Calculated properties

According to PBE+D3(BJ), Al2TeSe (space group R3m) has a volume of 27.4 Å³/atom.